Q: What does HSE06-D3(BJ)//r2SCAN+rVV10 with a CCSD(T) cluster correction give for the reaction AsH3(g) → AsH2* + H* (dissociative adsorption) at the two atoms of one dimer (bare Si and bare Si) on otherwise H-covered Si(001)-2×1 (2.36 nm² cell) (remark: not checked against measurements)?
A: The adsorption energy before reaction (negative if bound) is -0.80 eV and the reaction energy (from the separated reactants to the product) is -2.64 eV.

Q: What does ωB97M-V//r2SCAN+rVV10 give for the reaction AlCl3(g) → AlCl2* + Cl* (dissociative adsorption) at two neighbouring atoms of a step's edge (bare Si and bare Si) on otherwise H-covered 4H-SiC(000-1) with bilayer steps (2.62 nm² cell) (remark: not checked against measurements; a structure isn't fully relaxed; its electronic state is in doubt)?
A: The adsorption energy before reaction (negative if bound) is -3.77 eV.

Q: What does ωB97M-V//r2SCAN+rVV10 give for the reaction O-HfI3* + H2O → O-HfI2(OH)* + HI (co-reactant's ligand exchange; following O-H* + HfI4 → O-HfI3* + HI; the grafted Hf is bonded to two O and one OH of the surface) on hydroxylated monoclinic HfO2(-111), with 2.3 terminal OH and 2.3 bridging OH per nm² (1.31 nm² cell) (remark: not checked against measurements)?
A: The adsorption energy before reaction (negative if bound) is -1.68 eV, the reaction energy (from the separated reactants to the separated products) is 0.18 eV, the reaction energy (from the separated reactants to the separated products, at the best site found) is 0.09 eV, the reaction energy (from the separated reactants to the adsorbed products, before desorption) is -0.42 eV and the desorption energy of the gaseous product is 0.60 eV.

Task: estimate the rev-vdW-DF2//r2SCAN+rVV10 result for the etch step (*O)3Zr(OH) + HCl(g) → (*O)3ZrCl + H2O(g) (HCl replacing OH; Zr in place of the reacting Si atom) on α-cristobalite SiO2 cut along the (101) plane and hydroxylated to 4.9 Q³ Si–OH groups per nm² (cell area 1.63 nm²) (remark: not checked against measurements; a lower adsorbed state, with the proton already passed, may exist).
Answer: adsorption energy before reaction (negative if bound) -0.44 eV

Task: estimate the RPBE//r2SCAN+rVV10 result for the reaction N-H* + InMe3 → N-InMe2* + CH4 (first ligand exchange) on TiN(111), with a full layer of NH in the places of the next N (0.93 nm² supercell) (remark: not checked against measurements).
Answer: adsorption energy before reaction (negative if bound) 0.53 eV, reaction energy (from the separated reactants to the separated products) -0.43 eV, reaction energy (from the separated reactants to the adsorbed products, before desorption) -0.29 eV and desorption energy of the gaseous product -0.14 eV

Task: estimate the HSE06-D3(BJ)//r2SCAN+rVV10 result for the reaction O-H* + B2H6 → O-B2H5* + H2 (first ligand exchange) on hydroxyl-terminated α-Al2O3(0001), 15.3 bridging OH per nm² (1.37 nm² supercell) (remark: not checked against measurements).
Answer: adsorption energy before reaction (negative if bound) -0.44 eV and reaction energy (from the separated reactants to the separated products, at the best site found) -0.90 eV

Q: What does RPBE//r2SCAN+rVV10 give for the etch step (*Ge)(*Si)SiCl2 + HCl(g) → (*Si)SiCl3 + *GeH (HCl breaking the Si-Ge back bond; once the site has reacted with 1 HCl) on Si0.5Ge0.5(100)-(2×1), with one Cl on each dimer atom (1.22 nm² cell) (remark: not checked against measurements; includes the strain of a crowded layer; one random arrangement of the alloy)?
A: The adsorption energy before reaction (negative if bound) is 0.08 eV and the reaction energy (from the separated reactants to the product, at the best site found) is 0.45 eV.

Q: What does rev-vdW-DF2//r2SCAN+rVV10 give for the reaction S-H* + Hf(NMe2)4 → S-Hf(NMe2)3* + HNMe2 (first ligand exchange) on SH/H-terminated Ge(100)-(2×1), one of each per dimer, with all SH groups on the same side of the dimer row (1.28 nm² supercell) (remark: not checked against measurements; the reference surface relaxed to a lower form)?
A: The adsorption energy before reaction (negative if bound) is -0.60 eV, the reaction energy (from the separated reactants to the separated products) is -1.01 eV, the reaction energy (from the separated reactants to the adsorbed products, before desorption) is -1.38 eV and the desorption energy of the gaseous product is 0.37 eV.